Calculated properties

Compound, Space group, Theory, ΔHf [eV per atom]
Ba₂Mg₃SiAs₂, P6₃/mmc, r²SCAN+rVV10, -0.86
(H₃O)LiSO₄, R3, DFT-PBEsol, -1.47
NbOBrCl, C2/c, DFT-r2SCAN, -1.93
NaPt, P6₃/mmc, DFT-r2SCAN, 0.00
CsTaN₂, I4̄2d, r²SCAN+rVV10, -1.17
Bi₂O₂S, Pnnm, r²SCAN+D4, -1.10
CsSnF₃, R3m, r²SCAN+rVV10, -2.70
CeYN₂, I4₁/amd, DFT-r2SCAN, -1.81
CsAu(OH)₂, P1, DFT-r2SCAN, -1.01
Sc3TcOs4, Im-3m, DFT-PBEsol, -0.20
BaAgSn3, I4mm, DFT-r2SCAN, -0.44
WGa₄, Im3̄m, DFT-r2SCAN, -0.09